Q: What does r2SCAN+rVV10 give for the (110) surface plane of Pd3Pt5 (P4/mmm) (3.9-Å-thick slab) (remark: doubtful: it includes the strain energy of another functional's geometry)?
A: The surface formation energy is 2.37 J/m2.

Q: What does vdW-DF3-opt1 give for the (101) surface of KRh2P2 (I4/mmm) (3.7 Å film) (remark: doubtful: it includes the strain energy of another functional's geometry)?
A: The surface formation energy is 1.19 J/m2.

Task: estimate the DFT-PBEsol result for the (11-20) surface plane of CaZn (R-3m) (4.3-Å-thick slab).
Answer: surface formation energy 0.77 J/m2

Task: estimate the rev-vdW-DF2 result for the (101) surface plane of AlRh2Sc3 (P4/mmm) (12.3-Å-thick slab) (remark: doubtful: it includes the strain energy of another functional's geometry).
Answer: surface formation energy 2.02 J/m2

Task: estimate the LDA+U result for the (001) surface plane of KMnO4 (Pnma) (11.1-Å-thick slab) (remark: doubtful: it includes the strain energy of another functional's geometry).
Answer: surface formation energy 0.25 J/m2

Q: What does DFT-HSE06 give for the (10-10) surface plane of Ga3Rh2Ru (P-3m1) (7.3-Å-thick slab) (remark: doubtful: it includes the strain energy of another functional's geometry)?
A: The surface formation energy is 2.19 J/m2.

Q: What does SevenNet-0 (machine-learned potential) give for the (100) surface plane of Ge2Hf2Ru (P4/mbm) (9.6-Å-thick slab)?
A: The surface formation energy is 1.64 J/m2.

Task: estimate the PET-OMat-S (machine-learned potential) result for the (110) surface of CrB-type YGe (Cmcm) (15.8 Å film).
Answer: surface formation energy 1.30 J/m2

Q: What does DFT-PBEsol give for the (11-20) surface of RbCrVCl6 (P312) (12.4 Å film)?
A: The surface formation energy is 0.30 J/m2.

Task: estimate the DFT-r2SCAN result for the (10-10) surface plane of CMgN2 (R-3m) (7.5-Å-thick slab).
Answer: surface formation energy 1.54 J/m2

Task: estimate the DFT-r2SCAN result for the (001) surface plane of InIrO4 (P2_1/c) (10.5-Å-thick slab).
Answer: surface formation energy 1.50 J/m2

Q: What does DFT-r2SCAN give for the (11-20) surface plane of Ge2Ru3V2 (R3m) (8.3-Å-thick slab)?
A: The surface formation energy is 2.25 J/m2.

Q: What does BEEF-vdW give for the (010) surface plane of Cu5GePd6 (Cmmm) (12.6-Å-thick slab) (remark: doubtful: it includes the strain energy of another functional's geometry)?
A: The surface formation energy is 1.34 J/m2.

Q: What does DFT-r2SCAN give for the (11-20) surface of SrAl2As2 (P63/mmc) (4.0 Å film)?
A: The surface formation energy is 0.65 J/m2.

Task: estimate the DFT-r2SCAN result for the (100) surface plane of IrRu3 (Pmmn) (6.4-Å-thick slab).
Answer: surface formation energy 2.79 J/m2

Q: What does DFT-PBEsol give for the (10-11) surface plane of Fe3Ga2 (R-3m) (8.3-Å-thick slab)?
A: The surface formation energy is 1.93 J/m2.